Computed values

Within DFT-LDA, MnTe2 [Cmce, orthorhombic] (+0.8% equibiaxial strain in (001)) is found to have a magnetic moment per atom of 0.8 μB per atom.

Hf2MoWO10 [Pm, monoclinic] (+1% equibiaxial strain in (001)) was studied in HSE06@PBE, where its calculated E_gap equals 2.6 eV.

Within DFT (PBEsol), Ni2Pd4Cu3Sn3 [P3m1, trigonal] (under 2 GPa) is found to have a V/N of 14 Å³ per atom.

Within DFT-LDA, rhombohedral KNbO3 [R3m] (+1% biaxial strain in the (10-10) plane) is found to have a calculated E_gap of 2.0 eV.

VPd7 [Fm-3m, cubic] was studied in optB86b-vdW, where its density of states within about 0.2 eV of the Fermi energy equals 1.494 states/eV per atom, its spin polarisation near the Fermi level equals 32.56 % and its largest on-site spin moment equals 1.492 μ_B.

MnB2 [P6/mmm, hexagonal] (under uniaxial strain of +1.2% in the [0001] direction) was studied in DFT-LDA, where its stress along the uniaxial loading direction (positive for tension) equals 3.373 GPa.

BaAl2ZrO6 [R32, rhombohedral] (under 12 GPa) was studied in DFT (r2SCAN), where its electron effective mass equals 1.46 m_0.

Within hybrid DFT (HSE06), HgAsSb [P3m1, trigonal] (+1% equibiaxial strain in (0001)) is found to have a V/N of 27 Å³ per atom.

Within LAK, CsSrH3 [Pm-3m, cubic] (using the CsCaH3 cell parameters) is found to have a calculated minimum direct band gap of 3.116 eV.

Ba2SnO2Te2 [P21/m, monoclinic] was studied in DFT (PBEsol), where its V/N equals 32 Å³ per atom.

Within MACE-MPA-0 (machine-learned potential), Pd3P2O8 [P-1] is found to have a lowest q = 0 optical phonon frequency ν_opt (minus sign if imaginary) of 95.44 cm⁻¹.

ZrAuAg [I4mm, tetragonal] was studied in DFT (r2SCAN), where its ΔHf equals -0.4 eV per atom.

Within DFT (PBEsol), Zr2CoPdSi2 [C2/m, monoclinic] is found to have a lowest q = 0 optical phonon frequency ν_opt (minus sign if imaginary) of 142.5 cm⁻¹.

W2Mn4GeSi [P4/mmm] was studied in DFT (r2SCAN), where its ΔHf equals 0.1 eV per atom.

C6H10Cl4N4Pt [P-1, triclinic] was studied in rVV10, where its calculated E_gap equals 2.0 eV.

Within GFN1-xTB (tight binding), Pb5STe4 [R-3m] (+0.75% biaxial strain in the (11-20) plane) is found to have a strain energy of 1.813 meV/atom and a ⟨σ∥⟩ (tension positive) of 1.334 GPa.